rev-vdW-DF2 predicts that CH2C(O)CHCC(C)CC adsorbed on Ru(10-11) has a shortest C–Ru bond length between adsorbate and surface of 1.99 angstrom, a shortest O–Ru bond length between adsorbate and surface of 2.09 angstrom, a d_max(C-C) within the adsorbate of 1.48 angstrom and a d(C–O) in the adsorbate of 1.37 angstrom.

r2SCAN+rVV10 gives CO adsorbate on a clean RuAl(110) substrate (undissociated, 1.00 molecules/nm²) a shortest bond from adsorbate C to surface Ru of 1.87 angstrom and a largest change in carbon-oxygen bond length on adsorption of 0.026 angstrom.

rev-vdW-DF2 gives CO on Ru/Si-terminated RuSi(110) (CsCl prototype) a shortest C–Ru bond length between adsorbate and surface of 1.89 angstrom and a d(C–O) in the adsorbate of 1.16 angstrom.